{"formula": "Y3CuZn3", "sg": "No. 12", "xc": "r²SCAN", "elastic constant C11 [GPa]": 94.4, "elastic constant C12 [GPa]": 59.6, "elastic constant C13 [GPa]": 45.2, "elastic constant C22 [GPa]": 108, "elastic constant C23 [GPa]": 50.3, "elastic constant C33 [GPa]": 117}
{"formula": "CsReBr6", "sg": "C2/c", "xc": "r²SCAN+rVV10", "magnitude of CQ(Re) [MHz]": 417, "highest ν_NQR(Re) [MHz]": 118}
{"formula": "RbAg2VO4", "sg": "No. 121", "xc": "r²SCAN", "⟨V_Bader⟩(Rb) [Å^3]": 22.1, "⟨V_Bader⟩(Ag) [Å^3]": 19.8, "⟨V_Bader⟩(V) [Å^3]": 7.5, "⟨V_Bader⟩(O) [Å^3]": 14.3}
{"formula": "LaAl2Ge2", "sg": "I4/mmm", "xc": "r²SCAN", "EFG asymmetry (Ge)": 0.00, "magnitude of CQ(Ge) [MHz]": 25.3, "highest ν_NQR(Ge) [MHz]": 4.21}
{"formula": "LaMg9Ga3", "sg": "No. 12", "xc": "r²SCAN", "Mg–Ga nearest-neighbor distance [Å]": 2.84, "NN Mg–Mg separation [Å]": 2.93, "La–Mg nearest-neighbor distance [Å]": 3.48}
{"formula": "KBiZn2Cl8", "sg": "R-3", "xc": "r²SCAN+rVV10", "calculated band gap Eg [eV]": 3.73}
{"formula": "K2UO4 (potassium uranate)", "sg": "No. 139", "xc": "r²SCAN shifted to the HSE06 gap", "direct absorption edge (α = 1 μm⁻¹) [eV]": 4.68, "calculated absorption threshold measured from the band-gap energy [eV]": 0.76, "direct absorption edge (α = 10 μm⁻¹) [eV]": 4.73, "α_direct at λ = 589 nm [per μm]": 0.00, "ideal solar cell efficiency for a 0.5 μm thick absorber with direct absorption only [%]": 0.0}
{"formula": "Ni2Pt5Zn", "sg": "No. 55", "xc": "r²SCAN", "per-atom electron population of the occupied Ni(3d) states": 8.7, "EF-referenced center of mass of the occupied Ni 3d partial DOS [eV]": -2.01, "per-atom electron population of the occupied Pt(5d) states": 9.1, "EF-referenced center of mass of the occupied Pt 5d partial DOS [eV]": -3.47, "per-atom electron population of the occupied Zn(3d) states": 10, "EF-referenced center of mass of the occupied Zn 3d partial DOS [eV]": -7.19}
{"formula": "LiBC2O4F2·2H2O", "sg": "No. 14", "xc": "r²SCAN+rVV10", "CBM effective mass [m_e]": 6.50}
{"formula": "Sr2Cu2Ga3", "sg": "C2/m", "xc": "r²SCAN", "volume-normalized absorption cross section of a small nanosphere in water (400–700 nm) [μm²/μm³]": 28, "volume-normalized absorption cross section of a small nanosphere in water (700–1350 nm) [μm²/μm³]": 5.1}
{"formula": "La2Au4AlGe3", "sg": "P-4m2", "xc": "r²SCAN", "mean imaginary part of the interband dielectric function from 800 to 2500 nm": 27}
{"formula": "LaFe2C2", "sg": "No. 139", "xc": "r²SCAN", "D_calc [g/cc]": 7.39}
{"formula": "CoHfF6", "sg": "R-3", "xc": "r²SCAN+U", "m*h,∥c [m_e]": 39}
{"formula": "BaBe2CdH8", "sg": "No. 164", "xc": "r²SCAN", "in-plane (ab) electron effective mass [m_e]": 0.99, "electron m* (∥ c) [m_e]": 0.70}
{"formula": "Rb2SnCl4F2", "sg": "No. 12", "xc": "r²SCAN+rVV10 shifted to the HSE06 gap", "refractive index (589 nm, 50° from c)": 1.62, "principal refractive index at 589 nm (38° from a)": 1.71, "refractive index at 589 nm for light polarized along b": 1.72}
{"formula": "Fe2AuBr8", "sg": "No. 12", "xc": "HSE06", "maximum absolute site-projected moment within Fe spheres [μB]": 3.87, "maximum absolute site-projected moment within Au spheres [μB]": 0.34, "maximum absolute site-projected moment within Br spheres [μB]": 0.17}